Calculated properties

Calculations on the recoil ejection of H from the surface of p(2×2)-reconstructed Si(100) slab (initially adsorbate-free, tilted dimers) with HF added at an areal density of 1.7 nm⁻² (kick along the outward normal to the H atom, which has 1 H-Si bond to the surface and lies 0.07 Å below the highest atom, 1.18 nm² cell at 0 K) with r2SCAN meta-GGA (remark: Bader's method divides the host's own bonds unreliably) yield a mean Bader charge ⟨q_Si⟩ of its bonding partners before the recoil of 0.60 e.
Calculations on the recoil ejection of Cl from the surface of H-terminated Si0.5Ge0.5(100)-(2×1) (one H per dimer atom) after addition of 4.9 HCl per nm² (kick along the outward normal to the Cl atom, which has 1 Cl-Si bond to the surface and is outermost, 1.22 nm² cell at 0 K) with r2SCAN meta-GGA (remark: Bader's method divides the host's own bonds unreliably) yield a mean Bader charge ⟨q_Si⟩ of its bonding partners before the recoil of 2.17 e.